Computed values

CH$_3$CHCHC(CH$_3$)O* on Mo(110) / RPBE//rev-vdW-DF2 (remark: the same calculation in rev-vdW-DF2 missed its lab check on binding energies) / free energy of adsorption with harmonic vibrational contributions at 200 °C and 10 Pa 0.16 eV / free energy of adsorption with harmonic vibrational contributions at 300 °C and 10 Pa 0.48 eV / free energy of adsorption with harmonic vibrational contributions at 400 °C and 10 Pa 0.79 eV
amorphous SiO$_2$ bearing 4.1 OH groups per square nanometer, Mo atom (in a molecule with no bond to the surface; bonded to 12 C) of intact adsorbed Mo(C6H6)2, surface coverage 0.69 nm⁻² / PBEsol ΔSCF on r²SCAN+rVV10 geometries (remark: not checked against measurements; one small patch, and a learned potential made the glass; the surface is metastable, as it has a lower form; less sure for a transition metal in a compound) / E$_B$(Mo 3d5/2) − E$_B$(Mo 3d5/2 of Mo bonded to 12 C in gas-phase Mo(C$_6$H$_6$)$_2$) 0.18 eV
O-terminated TiN(111) (1 ML of O on the sites of the next N layer, with H on one third of the O atoms), O atom (bonded to H and C; accepting an H bond from O, donating an H bond to O) of intact adsorbed hexafluoroacetylacetone (enol), surface coverage 1.08 nm⁻² / r²SCAN ΔSCF on r²SCAN+rVV10 geometries (remark: its lab check passed, but had no case like this; an idealized termination; a bond of the surface opens) / O 1s core-level binding energy relative to E$_F$ (calibrated against one experimental peak) 533.60 eV
an extra Cu atom in organosilicate glass (SiCOH) with CH2 as a quarter of its bridges, mean over cells' lowest sites / PBEsol on r²SCAN geometries (remark: not checked against measurements; the glass is a bond-switching model; an electronic state is unsure; inside a band) / trap level E$_t$ − E$_v$ (+2/+1) -0.86 eV
reaction Ru(hfac)* + O* → Ru* + CF3C(O)2CHC(CF3)O* on Ru(0001), hfac: hexafluoroacetylacetonate / r²SCAN+rVV10//rev-vdW-DF2 (remark: the same calculation in rev-vdW-DF2 missed its lab check; the saddle is only one stage's, and another may be higher; a lower path, on which other bonds change too, may exist; the barrier may be far too high, as the path may not begin at the reactant's lowest pose; DFT didn't follow the whole path) / reaction barrier referenced to the separately adsorbed reactants 2.73 eV
aqueous-phase complexation of [ZrF$_5$(H$_2$O)]⁻ with F⁻ yielding [ZrF$_6$]²⁻ and H$_2$O / ωB97M-V/SMD//B3LYP-D4 with no outer waters (remark: this method missed its lab check; the method's mean absolute error on like measurements is 8.1 log units) / log10 of the stability constant at 25 °C 16.2 / Δ$_r$G° at 25 °C -92.4 kJ mol⁻¹
P at the coincidence interface of Ru(0001) with Ta-terminated WC-type TaN(0001), one solute atom per 1.01 nm², matched at 16:13 surface cells, rotated by 13.9°, TaN strained by 2.2% and 2.2% / DFT-PBEsol (remark: not checked against measurements; an idealized interface, with no sites tried inside the TaN) / impurity segregation energy from substitutional solution in bulk ruthenium, energetically most favourable site (negative if bound) -1.42 eV
Al in place of one N atom 4.8 Å below the N-terminated ε-TaN(10-11) surface / rev-vdW-DF2 (remark: this method missed its lab check on pure metals) / substitution energy (Al taken from solid Al, N returned to gaseous NH3 minus 3/2 H2) 8.13 eV
gas-phase reaction Hf(NEt2)4 + HF → HfF(NEt2)3 + HNEt2 / transition-state theory on PBE0-D3(BJ) (remark: not checked against measurements; the reactants first form a complex; the barrier from the reactants' complex may be much higher) / log10 of the pseudo-first-order rate coefficient (s⁻¹) at 200 °C under 100 Pa of the co-reactant 6.5 / log10 of the pseudo-first-order rate coefficient (s⁻¹) at 300 °C under 100 Pa of the co-reactant 5.7 / log10 of the pseudo-first-order rate coefficient (s⁻¹) at 400 °C under 100 Pa of the co-reactant 5.2
4H-SiC, Pt$_\text{Si}$, at the h site of Si, total magnetic moment 2 μ_B for q = 0 and 3 μ_B for q = -1 / DD-r²SCAN (remark: the spin is unsure; such values missed their lab check) / Franck–Condon energy E$_{FC}$ in final charge state 0, from the ground-state geometry of initial charge state -1 0.29 eV / Huang–Rhys factor S for relaxation in charge state 0 from the geometry of charge state -1 4.0 / effective phonon energy ħΩ in charge state 0, along the 0/-1 configuration coordinate 60 meV / Franck–Condon energy E$_{FC}$ in final charge state -1, from the ground-state geometry of initial charge state 0 0.31 eV / Huang–Rhys factor S for relaxation in charge state -1 from the geometry of charge state 0 4.2 / effective phonon energy ħΩ in charge state -1, along the 0/-1 configuration coordinate 63 meV
diamond (C), S$_\text{C}$, q = +1, 1 unpaired spin, defect density 1e20 cm⁻³, without phonon-carrier scattering / HSE06 (partly with r²SCAN force constants) + T-matrix and Boltzmann transport (remark: the same calculation in r2SCAN missed its lab check on dopants that give free carriers; leaves out scattering by the defect's spin or reorientation; from a small supercell, whose images affect the defect strongly; the force constants are rough) / mean defect scattering rate of 4 THz phonons 0.88 ns⁻¹ / mean defect scattering rate of 6 THz phonons 5.3 ns⁻¹ / mean defect scattering rate of 8 THz phonons 23 ns⁻¹ / mean defect scattering rate of 12 THz phonons 300 ns⁻¹ / mean defect scattering rate of 16 THz phonons 240 ns⁻¹ / mean defect scattering rate of 24 THz phonons 120 ns⁻¹
TiSi$_2$(001) (Strukturbericht C54, clean surface), C atom (bonded to 3 H and C, and to Ti of the surface) of intact adsorbed AlEt3, surface coverage 0.64 nm⁻² / r²SCAN on r²SCAN+rVV10 geometries (remark: the thin slab distorts; the surface is metastable, as it has a lower form) / Bader atomic charge q(C) in the electronic ground state 0.00 e / Bader charge on core-ionised C, counting the hole's positive charge -1.12 e / screening electrons gained by the adsorbate with the core hole (Bader count, which overstates charge transfer) 0.42
bare Rh(111), etch step SF6(g) → 3 F (each on 1 Rh) + SF3 (near the surface, with no covalent bond to it), where the SF3 is held as a cation (SF6 breaking its S-F bond), 0.99 nm² cell / r²SCAN+rVV10 (remark: r2SCAN+rVV10's magnetism here may be an artefact) / fluorine-sulfur distance in the transition-state geometry, for the bond that breaks 1.75 Å / lower bound on ν‡, the imaginary frequency at the saddle point 469 cm⁻¹
the gas-phase ion-pair formation e⁻ + AlH2(NEtMe2) → AlH(NEtMe2)⁺ + H⁻ + e⁻ / ωB97M-V//ωB97X-D3(BJ) (remark: not checked against measurements) / 0 K thermochemical limit for the reaction 7.75 eV
bare Mo(110) versus amorphous SiO2 with 4.1 OH per nm², initial uptake of Mo(CO)6 after the inhibitor hexafluoroacetylacetone (enol) (100 Pa; a layer with a one-molecule gap in each cell wherever it stays), precursor at 10 Pa / transition-state theory on r²SCAN+rVV10 (no better than guessing on published processes) (remark: this method missed its lab check on sticking probabilities; first steps on ideal surfaces, not a film's selectivity; one patch of a glass that a learned potential made; the slab has a lower form; this approach missed its lab check on selectivity; uptake on Mo(110) is rough) / log10(R_Mo(110)/R_SiO$_2$) for uptake at 150 °C 9.9 / log10(R_Mo(110)/R_SiO$_2$) for uptake at 250 °C 8.8 / log10(R_Mo(110)/R_SiO$_2$) for uptake at 350 °C 7.7
SiBr$_2$Cl$_2$(a) → SiBr$_2$Cl(a) + Cl(a) on the Si-terminated (10-12) face of NbSi$_2$ / harmonic transition-state theory on optB88-vdW//rev-vdW-DF2 (remark: the same calculation in rev-vdW-DF2 missed its lab check on barriers; a lower path, on which other bonds change too, may exist) / 200 °C forward rate constant, log10(k/s⁻¹) 8.0 / 300 °C forward rate constant, log10(k/s⁻¹) 8.8 / 400 °C forward rate constant, log10(k/s⁻¹) 9.4 / base-10 logarithm of the per-site reverse rate constant in s⁻¹ at 300 °C and unit coverages -2.0 / log10 of the reaction probability per gas-surface collision at 300 °C -3.4
gaseous triisopropoxooxovanadium (VO(OiPr)3), V atom (bonded to 4 O), molecule in isolation / PBEsol ΔSCF on r²SCAN+rVV10 geometries (remark: its lab check passed, but lacked some of these elements; its calibration, in a metal, may not carry over; less sure for a transition metal in a compound) / E$_B$(V 2p3/2) (E$_{vac}$ = 0, calibrated to one experimental line) 521.88 eV
I abstraction from adsorbed cyclo[CH(SiI)CHCHCHCH] giving adsorbed cyclo[CH(Si)CHCHCHCH] and adsorbed I on Ru/Si-terminated CsCl-type RuSi(110) / harmonic transition-state theory on r²SCAN+rVV10//rev-vdW-DF2 (remark: the same calculation in rev-vdW-DF2 missed its lab check on barriers; close to its periodic image, so may depend on the cell's size; the barrier may be far too high, as the path may not begin at the reactant's lowest pose; DFT didn't follow the whole path) / 200 °C forward rate constant, log10(k/s⁻¹) 7.4 / 300 °C forward rate constant, log10(k/s⁻¹) 8.3 / 400 °C forward rate constant, log10(k/s⁻¹) 8.9 / base-10 logarithm of the per-site reverse rate constant in s⁻¹ at 300 °C and unit coverages 8.9
wurtzite GaN co-doped with Mg (16.7% of cation sites) and Hf (16.7% of cation sites), (0001) film, -2% epitaxial strain, one Ga$_{32}$Mg$_8$Hf$_8$N$_{48}$ SQS supercell / DFT (LDA) (remark: the same calculation in r2SCAN+rVV10 missed its lab check) / in-plane optical dielectric constant (perpendicular to c) 5.92 / ε∞ (E ∥ c) 6.18
STHs (O-O peroxide defect, q = +2) in a-In-Zn-O (In/Zn = 1/3) / DD-PBE0 (remark: a learned potential made the glass; not checked against measurements, and a related check on crystals missed) / standard deviation among valence-band-edge sites of the +2/0 charge-state transition level 0.25 eV / std. dev. over VBM sites of the (+2/0) CTL above the VBM 0.21 eV
Ce-doped t-ZrO$_2$ (P42/nmc, 6.25% Ce on cation sites), in-plane lattice fixed to the polar phase's (001) plane at 0% biaxial strain, most stable orientation of this phase, one Zr$_{30}$Ce$_2$O$_{64}$ special quasirandom structure / r²SCAN+rVV10 (remark: not checked against measurements) / direction-averaged optical permittivity 5.20
amorphous oxide of In and Ga in the atomic ratio 1:5, In atom (neighbours O at 2.10, 2.11, 2.17, 2.22, 2.24 and 2.39 Å; nearest metal Ga at 2.88 Å; 4.55 Å from the defect) at an O vacancy (charge +1; the missing O was bonded to 1 In and 2 Ga; nearest metals Ga at 2.1 Å, In at 2.1 Å, Ga at 2.6 Å, Ga at 2.9 Å and Ga at 3.4 Å) / DFT-r2SCAN (remark: a learned potential made the glass; it may ionize in a larger cell; this form is never the stable one in HSE06) / site-projected s spin magnetisation (PAW sphere) 0.006 electrons / p contribution to the atom's net spin in its projector augmented-wave (PAW) sphere 0.000 electrons / net spin of d character in the atom's projector augmented-wave sphere 0.000 electrons
CoSi$_2$ [Fm-3m, #225], fluorite-type structure, in uniaxial strain normal to (111), lateral lattice held / DFT-r2SCAN (remark: past the first instability in r2SCAN) / length of the most stretched Si–Si bond at 27% tensile strain 3.271 Å / length of the most stretched Si–Si bond at 30% tensile strain 3.327 Å / length of the most stretched Si–Si bond at 33% tensile strain 3.280 Å / length of the most stretched Si–Si bond at 33.8% tensile strain 3.306 Å
gas-phase abstraction MoHCp(CO)3 + H → MoCp(CO)3 + H2 / r²SCAN-D4//ωB97X-D3(BJ) (remark: the same calculation in ωB97M-V missed its lab check on transition metals' reaction enthalpies) / enthalpy change of the reaction at 298 K -147.8 kJ mol⁻¹